DFT results

formula  space group  case  method  electronic density of states near the Fermi level (within about 0.4 eV) [states/eV per atom]
copper monoxide (CuO)  No. 131  neutral H interstitial (H_i), calculated in a cell of 32 atoms  LDA  0.510
TaWC2  No. 187  -  LDA (VWN)  0.492